When crystalline silicon (Fd-3m) with 3.9×10²⁰ cm⁻³ of vanadium impurities occupying 0.781% of the lattice sites (periodic dopants in charge state q = 0, undoped lattice parameters from r2SCAN, w/o SOC) is calculated with TASK on r²SCAN geometries (remark: not checked against measurements; its carriers are neither clearly free nor bound; the valence band edge is ill-defined), the mean energy of the majority-spin V d level in the valence band (above the valence band edge) is -0.32 eV, the bottom of the majority-spin V d level in the valence band (above the valence band edge) is -0.47 eV, the top of the majority-spin V d level in the valence band (above the valence band edge) is -0.18 eV, the filling of the majority-spin V d level in the valence band is 100 % and the share on V of the majority-spin V d level in the valence band is 72 %.